At the HSE06 level, Zn₂STe (Cm) shows a calculated largest eigenvalue gap in the neighborhood of the Fermi level of 1.151 eV and a calculated HOMO-LUMO energy gap ΔEHL of 1.151 eV. Experiment gives ZnS0.5Te0.5 (alloy) a band gap of 2.36 eV.
According to r2SCAN+D3(BJ), Nb substituting for Ta in TaAu4 (I4/mmm) (1 in 5) has a DOS near EF (about ±0.4 eV) of 0.429 states/eV per atom.
According to r2SCAN+SOC, the Mo₂W₂Ta₃(010) surface (P1̄) (17.9-Å-thick slab) (remark: doubtful: it includes the strain energy of another functional's geometry) has a γ_surf of 3.47 J m⁻².
At the r2SCAN level, zinc on the nickel site (ZnNi) in AlNiPdRh (F4̄3m) (sublattice concentration 1/8) shows a DOS near EF (about ±0.4 eV) of 0.615 states/eV per atom, a spin polarization ratio near the Fermi energy of -60.81 % and a max. atomic spin moment ms of 0.905 Bohr magnetons.
According to rVV10, Pt₂VS₆ (P3̄m1) has a DOS near EF (about ±0.4 eV) of 0.370 states/eV per atom, a spin polarization ratio near the Fermi energy of 70.08 % and a max. atomic spin moment ms of 1.223 Bohr magnetons.
According to WC, Cu3AuLi16 (I4/m) has a DOS near EF (about ±0.4 eV) of 0.378 states/eV per atom.
At the r2SCAN level, a neutral H interstitial in Ba5Sr4 (I4/mmm) (27-atom cell) shows a largest displacement magnitude among host-lattice atoms of 0.249 angstrom.
At the HSE06 level, nitrogen on the boron site (NB) in Pd₂B (Pnnm) (sublattice concentration 1/8) shows an energy of substitution of 2.83 eV.
According to PBEsol, ZnLiFrSe₂ (I4̄m2) has a bulk modulus B0 of 29 GPa.
According to HSE06, VSnS3Se (Ima2) (remark: doubtful: it includes the strain energy of another functional's geometry) has an enthalpy of formation of -0.64 eV/atom.
According to r2SCAN, the AlAg₅(101̄0) surface (P6̄2m) (17.1-Å-thick slab) has a workfunction of 4.13 eV.
According to HSE06+D3, an atomically thin sheet of Pt₂ZrS₆ (C2/m) (2 monolayers) has a cleavage energy of 0.30 J m⁻².
At the PBEsol level, NiAgIn2 (Imm2) shows a V/N of 18.3 Å^3/atom.
At the rSCAN level, Ag substituting for Ti in L12 TiIr3 (Pm-3m) (1 in 8) shows a DOS near EF (about ±0.4 eV) of 0.799 states/eV per atom.
At the r2SCAN level, the GaIn₈Pt₃(111) surface (Pm3̄m) (11.1-Å-thick slab) shows a mean nearest-neighbor separation of 2.764 angstrom, a distance between the top and bottom atomic planes of the slab of 9.434 angstrom and a minimum distance between any two atoms of 2.730 angstrom.
At the r2SCAN+SOC level, Nb₂TaSi₆ (C222) shows a DOS near EF (about ±0.4 eV) of 0.287 states/eV per atom.